compound & symmetry & system & theory & remark & net unpaired spin on all cobalt atoms combined [electrons] & net unpaired spin on all lanthanum atoms combined [electrons] & net unpaired spin on all oxygen atoms combined [electrons] \\
\hline
hexagonal La2O3 & P-3m1 & Co on La's site, charge +2, spin 3, about Cs symmetry & DD-PBE0 on HSE06 geometries & a lower, rearranged state exists & 3.22 & 0.02 & 2.76 \\